DFT results

Formula  Symmetry  Theory  Remark  Result
HfZrCN  No. 160  PET-OMAD-S (machine-learned potential)  -  V/N 12.0 Å³/atom
Sn4GeS3Te2  Cm  PET-MAD-S 1.6 (machine-learned potential)  doubtful: it relaxed to a cell whose proportions differ from the given one's by over 8%  formation enthalpy -0.30 eV/atom